Simulation summary

Within GGA-PBEsol, perovskite SrZrO3 with 1 In_Zr and 1 Ta_Zr substitutions in 8 formula units (lowest-energy arrangement found, stress-free, space group P-1, pseudocubic axes with a ≤ b ≤ c, single domain at 0 K, clamped strain) (remark: the same calculation in r2SCAN+rVV10 missed its lab check) is found to have a minimum eigenvalue of the total (electronic + ionic) dielectric tensor of 32.6, a middle principal value of the diagonalised static permittivity tensor of 38.4 and a static dielectric constant κ along the highest-permittivity principal axis of 41.5.
Be-substituted rocksalt SrO (1 Be_Sr per 16-f.u. cell) (zero-stress R3m structure, apc ≤ bpc ≤ cpc, single domain, fixed strain, T = 0 K) was studied in DFT-LDA (remark: the same calculation in r2SCAN+rVV10 missed its lab check), where its minimum eigenvalue of the total (electronic + ionic) dielectric tensor equals 16.0, its middle principal value of the diagonalised static permittivity tensor equals 16.7 and its static dielectric constant κ along the highest-permittivity principal axis equals 16.7.
Within GGA-PBEsol, perovskite BaZrO3 with 1 Zn for Ba in 8 formula units (stress-free, space group P1, pseudocubic axes a ≤ b ≤ c, single domain at 0 K and fixed strain) (remark: the same calculation in r2SCAN+rVV10 missed its lab check; the cell is polar, so this may be a frozen ferroelectric's response) is found to have a minimum eigenvalue of the total (electronic + ionic) dielectric tensor of 34.6, a middle principal value of the diagonalised static permittivity tensor of 36.9 and a static dielectric constant κ along the highest-permittivity principal axis of 43.3.
Within DFT-LDA, NaTaO3 (perovskite) ((111) layer, -2% equibiaxial strain, P21/c monodomain, pc axes a ≤ b ≤ c, constant-strain conditions at 0 K) (remark: the same calculation in r2SCAN+rVV10 missed its lab check; the soft mode is very sensitive to the pseudopotentials) is found to have a minimum eigenvalue of the total (electronic + ionic) dielectric tensor of 72.6, a middle principal value of the diagonalised static permittivity tensor of 75.7 and a static dielectric constant κ along the highest-permittivity principal axis of 107.
rutile TiO2 with 1 Sc for Ti and 1 interstitial Li in 16 formula units (lowest arrangement found, stress-free, space group P1, the ideal rutile cell's axes a ≤ b, single domain at 0 K and fixed strain) was studied in GGA-PBEsol (remark: the same calculation in r2SCAN+rVV10 missed its lab check; the rutile cell can't hold a distortion that may lower it; the cell is polar, so this may be a frozen ferroelectric's response; undoped rutile TiO2 comes out much too soft), where its minimum eigenvalue of the total (electronic + ionic) dielectric tensor equals 147, its middle principal value of the diagonalised static permittivity tensor equals 204 and its static dielectric constant κ along the highest-permittivity principal axis equals 287.
a (110) superlattice of perovskite BaTiO3 and BaSnO3 (2 and 2 cation planes in turn, stress-free, space group Pma2, pseudocubic axes a ≤ b, single domain at 0 K and fixed strain) was studied in DFT-LDA (remark: the same calculation in r2SCAN+rVV10 missed its lab check; the cell is polar, so this may be a frozen ferroelectric's response), where its minimum eigenvalue of the total (electronic + ionic) dielectric tensor equals 23.5, its middle principal value of the diagonalised static permittivity tensor equals 32.8 and its static dielectric constant κ along the highest-permittivity principal axis equals 53.0.
perovskite CaTiO3 with 1 Bi for Ca and 1 K for Ca in 8 formula units (lowest arrangement found, stress-free, space group Pmm2, pseudocubic axes a ≤ b ≤ c, single domain at 0 K and fixed strain) was studied in r2SCAN+rVV10 with PBEsol's Born charges and ε∞ (remark: this method missed its lab check; the perovskite cell's tilts and polarity may come from its cation order; a very soft mode makes the permittivity uncertain along one axis; functionals disagree over twofold along one direction; functionals give different space groups; the cell is polar, so this may be a frozen ferroelectric's response; r2SCAN+rVV10 overestimates undoped CaTiO3's permittivity), where its minimum eigenvalue of the total (electronic + ionic) dielectric tensor equals 28.0, its middle principal value of the diagonalised static permittivity tensor equals 152 and its static dielectric constant κ along the highest-permittivity principal axis equals 448.
Within GGA-PBEsol, perovskite KTaO3 with 2 Nb for Ta in 8 formula units (one quasi-random cell, stress-free, space group Cm, pseudocubic axes a ≤ b ≤ c, single domain at 0 K and fixed strain) (remark: the same calculation in r2SCAN+rVV10 missed its lab check; functionals disagree over twofold along one direction; functionals disagree on how polar it is; the cell is polar, so this may be a frozen ferroelectric's response; the soft mode is very sensitive to the pseudopotentials) is found to have a minimum eigenvalue of the total (electronic + ionic) dielectric tensor of 149, a middle principal value of the diagonalised static permittivity tensor of 215 and a static dielectric constant κ along the highest-permittivity principal axis of 260.
Within r2SCAN+rVV10 with PBEsol's Born charges and ε∞, rock-salt (B1) MgO in which 4 Mg are replaced by B and 2 Mg are removed, per 16 formula units (lowest-energy configuration found, relaxed at zero stress, space group Cm, pseudocubic axes a ≤ b ≤ c, single domain, clamped, 0 K) (remark: this method missed its lab check; the rock-salt cell is partly reconstructed; r2SCAN+rVV10 misses the rise in permittivity seen in real (Be,Mg)O films) is found to have a minimum eigenvalue of the total (electronic + ionic) dielectric tensor of 7.02, a middle principal value of the diagonalised static permittivity tensor of 7.52 and a static dielectric constant κ along the highest-permittivity principal axis of 7.65.
perovskite CaTiO3 with 2 Bi for Ca and 2 Sc for Ti in 8 formula units (one quasi-random cell, stress-free, space group P1, pseudocubic axes a ≤ b ≤ c, single domain at 0 K and fixed strain) was studied in r2SCAN+rVV10 with PBEsol's Born charges and ε∞ (remark: this method missed its lab check; the perovskite cell's tilts and polarity may come from its cation order; the cell is polar, so this may be a frozen ferroelectric's response; r2SCAN+rVV10 overestimates undoped CaTiO3's permittivity), where its minimum eigenvalue of the total (electronic + ionic) dielectric tensor equals 62.3, its middle principal value of the diagonalised static permittivity tensor equals 81.9 and its static dielectric constant κ along the highest-permittivity principal axis equals 102.
Within GGA-PBEsol, rutile TiO2 with 1 Y for Ti and 1 Cl for O in 16 formula units (lowest arrangement found, stress-free, space group Cm, the ideal rutile cell's axes a ≤ b, single domain at 0 K and fixed strain) (remark: the same calculation in r2SCAN+rVV10 missed its lab check; the rutile cell can't hold a distortion that may lower it; a very soft mode makes the permittivity uncertain along one axis; the cell is polar, so this may be a frozen ferroelectric's response; undoped rutile TiO2 comes out much too soft) is found to have a minimum eigenvalue of the total (electronic + ionic) dielectric tensor of 32.9, a middle principal value of the diagonalised static permittivity tensor of 135 and a static dielectric constant κ along the highest-permittivity principal axis of 309.
a (101) superlattice of rutile TiO2 and ZrO2 (3 and 1 cation planes in turn, stress-free, space group P21/c, the ideal rutile cell's axes, single domain at 0 K and fixed strain) was studied in DFT-LDA (remark: the same calculation in r2SCAN+rVV10 missed its lab check; the rutile cell can't hold a distortion that may lower it; undoped rutile TiO2 comes out much too soft), where its minimum eigenvalue of the total (electronic + ionic) dielectric tensor equals 105, its middle principal value of the diagonalised static permittivity tensor equals 175 and its static dielectric constant κ along the highest-permittivity principal axis equals 203.